We ran r²SCAN shifted to the HSE06 gap on Fr2PbO3 (Cmcm) and found that its refractive index in the long-wavelength limit is 1.99, its high-frequency relative permittivity is 3.96, its index of refraction n for 589 nm light is 2.09, its zero-frequency electronic birefringence Δn(0) is 0.030, its Δn(589 nm) is 0.045 and its photon energy hν at the 1 per micron onset of direct absorption is 2.74 eV.